Calculated properties

Calculations on monoclinic Br2ICl (C2/m) (-1.5% (001) biaxial strain) with TPSSh yield a calculated smallest direct gap of 2.097 eV.
Calculations on monoclinic titanium niobium tungsten nitride (TiNbWN3) (Cm) with BLYP yield a density of states within about 0.2 eV of the Fermi level of 0.140 states/eV per atom.
With HSE, we obtain for tetragonal W-Mo compound W3Mo (P4/nmm) a volume of 16 Å³/atom.
Calculations on TiCu7 (Fm-3m) (on the lattice of TiIr7) with r²SCAN yield a density of states within about 0.2 eV of the Fermi level of 0.781 states/eV per atom and a spin polarisation near the Fermi level of 46.87 %.
Calculations on orthorhombic Mo-Ir-Ni compound Mo2IrNi (Pmmm) with MACE-MPA-0 (machine-learned potential) yield an energy of formation of -0.2 eV/atom.
With LDA (VWN), we obtain for orthorhombic Ba-Au-Sn compound BaAuSn (Imm2) a density of states within about 0.2 eV of the Fermi level of 0.379 states/eV per atom.
Calculations on trigonal KSbS2 (P-3m1) with PET-OMAD-S+D3(BJ) (machine-learned potential) yield a bulk modulus of 45 GPa.
Calculations on orthorhombic Mn-Pt compound MnPt5 (Cmmm) with LDA (remark: doubtful: it includes the strain energy of another functional's geometry) yield an energy of formation of -0.1 eV/atom.
With r2SCAN+rVV10, we obtain for rhombohedral indium sulfide (InS) (R-3m) a lattice constant a of 3.874 Å, a lattice constant c of 24.41 Å, a density of 4.612 g/cm³ and a mean distance to the nearest neighbour of 2.524 Å. In the lab, InS (Pnnm) shows a density of 5.18 g/cm³.
With HSE, we obtain for hexagonal calcium indium germanide (CaInGe) (P63/mmc) (remark: without LO-TO splitting) a top optical phonon of 227 cm-1.
With r²SCAN, we obtain for tetragonal gallium aluminum nitride (GaAl2N3) (I4/mmm) a lattice constant a of 2.900 Å, a lattice constant c of 12.32 Å, a density of 5.309 g/cm³, a mean distance to the nearest neighbour of 2.021 Å, a shortest distance from Ga to its first shell of neighbours of 2.051 Å and a longest distance from Ga to its first shell of neighbours of 2.088 Å.
Calculations on tetragonal Fr2NbSeI4Cl (I4mm) with r²SCAN yield a highest zone-centre vibration of the computed cell of 343.3 cm⁻¹ and an energy of mixing from Fr2NbSeCl5 and Fr2NbSeI5 in the I4mm structure of 15.07 meV/atom.
Calculations on tetragonal Hf-Ti-Ag compound Hf2TiAg (P4/mmm) with r2SCAN+rVV10 yield a volume of 19 Å³/atom.
Calculations on Ti2SnN (R-3m) with PET-OMAD-S (machine-learned potential) yield an energy of formation of -1.2 eV/atom.
Calculations on tetragonal Fe-Co-Pd compound Fe3CoPd2 (P4/mmm) (lattice parameters set to Fe3CoNi2 values) with PBEsol+DMFT yield a calculated band gap of 0.0 eV.
With GGA-PBEsol, we obtain for tetragonal platinum silver phosphide (Pt5AgP) (P4/mmm) a density of states within about 0.2 eV of the Fermi level of 0.744 states/eV per atom.
Calculations on monoclinic manganese iron cobalt silicide (MnFe2Co3Si6) (C2/m) with PET-OMat-S (machine-learned potential) yield a transverse speed of sound in a polycrystal of 3.430 km/s and an elastic Debye temperature of 521.0 K.
Calculations on CuNi3In4 (Im-3m) with LDA yield a volume of 15 Å³/atom.
With r2SCAN+D3(BJ), we obtain for Ga5Al3TeSe7 (P3m1) a volume of 25 Å³/atom.
Calculations on orthorhombic Sr-Pt-Ag compound Sr6PtAg (Amm2) with r²SCAN (remark: without LO-TO splitting) yield a top optical phonon of 124 cm-1.
With optB88-vdW, we obtain for Sr2Ge4Te5S (C2/m) a mean electron mass of 0.15 m_e.
With GGA-PBEsol, we obtain for monoclinic cadmium zinc mercury selenide (Cd4ZnHgSe6) (Cm) a transverse speed of sound in a polycrystal of 1.660 km/s and an elastic Debye temperature of 184.9 K.
Calculations on Sc2Si (Cmcm) with OFR2 yield a density of states within about 0.2 eV of the Fermi level of 0.558 states/eV per atom.
With r²SCAN, we obtain for tetragonal W-Al compound WAl (P4/mmm) (lattice parameters set to TiAl values) a lowest optical phonon at the zone centre (negative if imaginary) of 200.5 cm⁻¹.
Calculations on Nb2Pd (Fmmm) (+1% biaxial strain in the (100) plane) with GGA-PBEsol (remark: without LO-TO splitting) yield a top optical phonon of 224 cm-1.
With GGA-PBEsol, we obtain for orthorhombic calcium oxide (CaO2) (Pna21) (remark: without LO-TO splitting) a top optical phonon of 884 cm-1.
Calculations on tetragonal NaHSe (I4mm) with TM (remark: doubtful) yield a hole mass (harmonic mean over directions) of 0.684 m_e.
Calculations on tetragonal NaMgAsO4 (I-4) with r2SCAN+D3(BJ)-ATM yield a mean electron mass of 0.48 m_e.
Calculations on monoclinic cadmium nitride (Cd3N2) (C2/m) with r²SCAN yield a volume of 15 Å³/atom.
Calculations on CuPt3Al8 (Pm-3m) with r²SCAN yield a volume of 17 Å³/atom.
With HSE, we obtain for orthorhombic ZrGeO4 (Cmmm) (ε_biax = +3% in the (001) plane, all other strains zero) a calculated band gap of 2.9 eV.
Calculations on tetragonal Hf2N2S (I4/mmm) with r²SCAN yield a lowest optical phonon at the zone centre (negative if imaginary) of 35.86 cm⁻¹.